Computed values

Q: What does rev-vdW-DF2 give for Al(CH₃)₃ adsorbed on the Rh(111) surface with 1.9 preadsorbed acetylacetonate ligands per nm² (1.57 nm² cell, acac: acetylacetonate) (remark: an adsorbed state may be short-lived)?
A: The sum of net atomic Bader charges over the adsorbate is 0.81 e, the Δφ on adsorption is -0.01 eV and the ω_max of the adsorbate (harmonic) is 3034 cm^-1.

Q: What does r²SCAN+rVV10 give for the band of the wag of NH2 bonded to two Si (one mode per cell) at the reacting site before the step N-MoF5* + N2H4 → N-MoF4(NHNH2)* + HF (earlier: MoF6 binds at N-H and loses F as HF; one surface proton had also moved) on β-Si3N4(0001) with 6.0 NH2 and 6.0 NH per nm² (1.5 nm² cell) (remark: not checked against measurements)?
A: The IR intensity per cell with the field normal to the surface is 20 km/mol.